Calculated properties

LaScTa2O8 (I-4) was studied in r2SCAN, where its electron effective mass equals 3.08 electron masses.

InGa2PAs2 (Imm2) was studied in PBE, where its formation energy equals -0.32 eV per atom.

An aluminum dopant on a lead site in Pb2ZrTiO6 (P4mm) (1 in 6) was studied in HSE06 (remark: doubtful: the step to a band edge, which was taken from another method's bands, may not hold here), where its theoretical widest gap near the Fermi level equals 3.092 eV and its theoretical gap between filled and empty levels equals 0.403 eV.

Within PBEsol0, WMo3S8 (P-6m2) is found to have a theoretical widest gap near the Fermi level of 2.018 eV and a theoretical gap between filled and empty levels of 2.018 eV.